DFT results

[r2SCAN] wurtzite InN, In-site La, uncharged: La off-site displacement Δr = 0.04 angstrom